DFT results

F interstitial in a stack of monoclinic HfO2(001) between two TiN(111) electrodes, 1.3 Å from the electrode's outer plane at interface 1, 6.3×10¹³ per cm² by DFT-PBEsol (remark: one site in one model; the oxide holds a little charge at the Fermi level; only its sign was checked against measurements) -> electron injection barrier shift (positive = EWF increase) -0.06 eV